{"compound": "ThSi2-type YSi2", "space_group": "I41/amd", "system": "+3% uniaxial strain along [100], other dimensions held", "method": "HSE06", "softest optical mode frequency at q = 0 (negative if unstable) [cm^-1]": 98.10}
{"compound": "VS₂", "space_group": "P6₃/mmc", "system": "lattice fixed to that of NbS₂", "method": "r2SCAN+D3(BJ)", "calculated E_gap [eV]": 0.00}
{"compound": "CaMg₅As₄", "space_group": "P3̄m1", "system": "(101̄0) biaxial strain, ε = -3%", "method": "HSE06", "remark": "without LO-TO splitting", "maximum zone-center phonon frequency (no LO-TO splitting) [cm^-1]": 303}
{"compound": "ZrVSe₄", "space_group": "C2/m", "method": "HISS", "calculated E_gap [eV]": 0.00}